## α-cristobalite SiO2(101) with 4.9 single silanols per nm², band of the O-H stretch of hydrogen-bonded OH bonded to Si (the 4th highest in wavenumber of 4 such; one mode per cell) at the reacting site before the step Si-O-H* + HfCl4 → Si-O-HfCl3* + HCl (earlier: SiCl4 binds at O-H and loses Cl as HCl, then H2O replaces the grafted group's Cl with OH, releasing HCl (three times)), 1.6 nm² cell
PBEsol results
mean length of the stretching bonds: 1.005 Å

## indium zinc oxide (amorphous, 1 In per 2 Zn), O atom (bonded to 2 In and 2 Zn; 3.61 Å from the defect) at an O vacancy holding two H (charge +2; as one H on metal and a hydroxyl; the missing O was bonded to 2 In and 2 Zn; nearest metals In at 2.1 Å, Zn at 2.1 Å, Zn at 2.4 Å, In at 2.8 Å and Zn at 3.0 Å)
HSE06 on r2SCAN geometries results
remark: such values missed their lab check; a learned potential made the glass
quadrupole coupling C_Q of ¹⁷O: -2.51 MHz

## beta-Si₃N₄, Si–Mg defect pair (Si_N–Mg_Si), N site, CN = 3 (Si), d_avg = 1.73 Å, M = 1 μB (q = +2), 0 μB (q = +1), metastable at q = +2
HISS results
remark: such values missed their lab check
relaxation energy (charge +2, from the geometry of charge +1): 1.21 eV
Huang Rhys factor (charge +2, from the geometry of charge +1): 19
effective phonon energy (charge +2, along the +2/+1 configuration coordinate): 57 meV
relaxation energy (charge +1, from the geometry of charge +2): 1.33 eV
Huang Rhys factor (charge +1, from the geometry of charge +2): 23
effective phonon energy (charge +1, along the +2/+1 configuration coordinate): 53 meV

## hydroxylated α-Al₂O₃(0001) termination with 15.3 μ-OH/nm², C atom (in a molecule with no bond to the surface; bonded to N and 2 C; C-N 1.36 Å, C-C 1.40 to 1.41 Å) of intact adsorbed benzotriazole, surface coverage 0.73 nm⁻²
r2SCAN on r2SCAN+rVV10 geometries results
Bader charge of C (ground state): 0.35 e
Bader charge of C (with the core hole, counting its charge): -0.80 e
adsorbate's gain of Bader electrons with the core hole (which overstates the charge transfer): 0.09

## splitting of the silicon model compound Si(SiH₃)(OH)₂-SiH₃ at the Si-Si bond by HF in water, 2 added explicit waters, c(etchant) = 1 mol/L, along the associative path
DLPNO-CCSD(T)/CBS//B3LYP-D4 plus ωB97M-V/SMD solvation results
remark: this method missed its lab check
Gibbs energy of the reactant complex relative to the separated reactants (25 °C): 22.2 kJ/mol
Gibbs energy of the first transition state relative to the separated reactants (Si-F forms and 2 H transfers, 25 °C): 73.2 kJ/mol
Gibbs energy of the intermediate relative to the separated reactants (adduct, 25 °C): 68.5 kJ/mol
Gibbs energy of the second transition state relative to the separated reactants (Si-Si breaks and 2 H transfers, 25 °C): 92.5 kJ/mol
Gibbs energy of the product complex relative to the separated reactants (25 °C): -114.4 kJ/mol

## TiO₂:Zn,H (rutile, 1 Zn_Ti + 2 H_i in 16 f.u.), lowest-energy configuration found, zero stress, space group P1̄, axes of the ideal rutile cell with a ≤ b
PBEsol on r2SCAN+rVV10 geometries results
remark: not checked against measurements; the rutile cell can't hold a distortion that may lower it
mean Born effective charge of Ti along a: 5.81 e
mean Born effective charge of Ti along b: 5.98 e
mean Born effective charge of Ti along c: 7.27 e
mean Born effective charge of Zn along a: 2.72 e
mean Born effective charge of Zn along b: 2.59 e
mean Born effective charge of Zn along c: 2.75 e

## the second intermediate in the aqueous cleavage of the Si-Ge bond of SiH2(OH)-GeH3 (a cluster model of SiGe) by F⁻ with NH4⁺, 3 further explicit waters, etchant at 1 mol/L, its parts already together, associative path; at this point: with the bond broken and a new group on the center
ωB97M-V/SMD//B3LYP-D4 results
intrinsic atomic orbital charge on the central Si: 1.43 e
intrinsic atomic orbital charge on the leaving Ge: -0.35 e
Si-F Wiberg bond order (new bond): 0.59

## amorphous In-Ga-Zn oxide (In:Ga:Zn = 2:1:2), Zn atom (bonded to 4 O; 3.76 Å from the defect) at an O vacancy (charge +2; the missing O was bonded to 2 In and 1 Ga; nearest metals Ga at 2.0 Å, In at 2.4 Å, In at 2.4 Å, Zn at 3.1 Å and Ga at 3.3 Å)
r²SCAN results
remark: such values missed their lab check; a learned potential made the glass
quadrupole coupling C_Q of ⁶⁷Zn: 25.5 MHz
field-gradient asymmetry η: 0.26

## amorphous mixed oxide of indium, gallium and zinc in the atomic proportions 4:2:3, O atom (bonded to 2 In and 1 Ga; 2.80 Å from the defect) at an O vacancy (charge +2; the missing O was bonded to 4 In; nearest metals In at 2.3 Å, In at 2.5 Å, In at 2.6 Å, Zn at 3.2 Å and In at 3.4 Å)
LAK on r2SCAN geometries results
remark: such values missed their lab check; a learned potential made the glass
quadrupole coupling C_Q of ¹⁷O: 2.94 MHz

## isolated platinum adatom on TiN(111) with NH groups filling all nitrogen sites of the next growth layer
transition-state theory on r2SCAN+rVV10 results
remark: this method missed its lab check on barriers; a lower site may have been missed; the adatom is metastable, as it's lower once it enters or rearranges the surface; it has partly or wholly broken a bond of the surface; an idealized termination; the prefactor is assumed, and may be tenfold off; only a scale, as the barrier is under 3 kT
rate per path of hopping in the easiest direction (250 °C): 5.7e+11 s⁻¹
rate per path of hopping in the easiest direction (400 °C): 1.4e+12 s⁻¹

## gas-phase ligand exchange Ti(N(CH3)2)2Cl2 + SiH3N(CH3)2 → Ti(N(CH3)2)3Cl + SiH3Cl
ωB97X-D3(BJ) results
activation entropy at 298 K and 1 bar (from separated reactants, singlet path): -226.2 J/(mol K)
zero-point contribution to the activation enthalpy (from separated reactants, singlet path): 9.3 kJ/mol

## ZrBr* dissociation into Zr* and Br* on the Si-terminated ZrSi₂ (021) slab, axes labelled so that c < a < b
harmonic transition-state theory on rev-vdW-DF2 results
remark: this method missed its lab check on barriers
log10 of the forward rate constant in s⁻¹ (200 °C): 0.6
log10 of the forward rate constant in s⁻¹ (300 °C): 2.6
log10 of the forward rate constant in s⁻¹ (400 °C): 4.1
log10 of the backward rate constant in s⁻¹ (300 °C, per site at unit coverages): 8.0